{"compound": "slab model of the monoclinic Hf0.5Zr0.5O2 (001) surface (P21/c, free-standing, 6 cation layers)", "system": "ordered in alternate Hf and Zr planes, 1×2 simulation cell, zero adsorbate coverage", "method": "HSE06 on r²SCAN+rVV10 geometries", "remark": "not checked against measurements; the k-mesh can miss a band edge", "electron affinity (EA) based on the bulk conduction band edge, averaged over the top and bottom surfaces [eV]": 3.31}
{"compound": "slab model of the antipolar orthorhombic Pbca ZrO2 (100) surface (free-standing, 8 cation layers)", "system": "orientation given in the axes of a 10.1 × 5.3 × 5.1 Å cell, both faces clean", "method": "HSE06 on r²SCAN+rVV10 geometries", "remark": "not checked against measurements; the k-mesh can miss a band edge", "electron affinity (EA) based on the bulk conduction band edge, averaged over the top and bottom surfaces [eV]": 3.02}
{"compound": "free-standing HfO2 slab (parent phase: polar orthorhombic Pca21, orientation: (101), cation layers: 8)", "system": "polar axis along c, under +1.5% biaxial strain, clean surfaces", "method": "HSE06 on r²SCAN+rVV10 geometries", "remark": "not checked against measurements; it may have no barrier to the lower form; only metastable; the k-mesh can miss a band edge", "χ (bulk CBM, P⁺ surface) [eV]": 0.33, "E_vac − E_CBM(bulk) at the negative polar face [eV]": 2.56}
{"compound": "substrate-free ultrathin film of anatase-type TiO2 (parent space group I41/amd, (101) orientation, 4 cation layers)", "system": "2 adsorbed NH3 per face in a 2×1 cell (39 Å²)", "method": "r²SCAN+rVV10", "remark": "not checked against measurements; sensitive to the arrangement of H; the k-mesh can miss a band edge", "electron affinity (EA) based on the bulk conduction band edge, averaged over the top and bottom surfaces [eV]": 2.19}